Relaxed structures from a DFT study of the reaction Si2Cl6 → SiCl3* + SiCl3* (dissociative adsorption; SiCl3 = trichlorosilyl) on bare InP(110)

They can include metastable forms and reference structures, such as a clean host or a free molecule. Learned potentials proposed many of the starting structures, and made any amorphous part.

A slab (Cl6In30P30Si2), relaxed in r2SCAN+rVV10 with the first 24 atoms held:
68
Lattice="12.4857 0 0 0 11.7716 0 0 0 25" pbc="T T F"
P 2.082 1.655 6
P 6.243 1.657 6.001
P 10.404 1.655 6
P 2.081 7.543 6.002
P 6.243 7.545 6.001
P 10.405 7.543 6.002
In 0 0.414 6.651
In 4.163 0.413 6.651
In 8.323 0.413 6.651
In 0 6.3 6.651
In 4.162 6.301 6.651
In 8.323 6.301 6.651
In 2.083 2.927 8.23
In 6.243 2.928 8.231
In 10.403 2.927 8.23
In 2.08 8.813 8.234
In 6.243 8.815 8.232
In 10.406 8.813 8.234
P 0 4.403 8.308
P 4.162 4.407 8.311
P 8.323 4.407 8.311
P 0 10.293 8.313
P 4.161 10.292 8.313
P 8.325 10.292 8.313
In 4.154 0.041 10.373
In 8.338 0.019 10.384
In 12.481 0.018 10.391
P 2.072 1.532 10.404
P 6.25 1.511 10.384
P 10.407 1.524 10.394
In 4.184 5.872 10.422
In 8.324 5.862 10.42
In 12.462 5.879 10.39
P 2.08 7.345 10.365
P 6.251 7.37 10.356
P 10.395 7.38 10.399
In 2.096 8.876 12.394
P 4.17 10.304 12.425
P 8.326 10.283 12.435
P 0.001 4.369 12.466
P 4.182 4.442 12.522
P 8.305 4.408 12.52
In 6.236 8.802 12.472
P 12.467 10.277 12.454
In 2.129 2.921 12.593
In 6.229 2.899 12.56
In 10.376 2.904 12.58
In 10.383 8.787 12.561
In 8.322 0.375 14.125
In 12.261 6.193 14.147
In 4.136 0.348 14.172
In 0.019 0.367 14.163
In 8.226 6.251 14.27
P 2.12 7.254 14.467
In 4.468 5.95 14.559
P 6.263 7.722 14.721
P 2.081 1.642 14.799
P 6.229 1.586 14.767
P 10.406 1.608 14.793
P 10.332 7.549 14.842
Si 1.973 8.567 16.23
Cl 0.352 9.857 16.236
Cl 3.639 9.762 16.426
Cl 7.39 4.564 16.537
Si 5.292 4.903 16.817
Cl 4.592 3.196 17.708
Cl 1.78 7.471 17.929
Cl 5.261 6.364 18.268
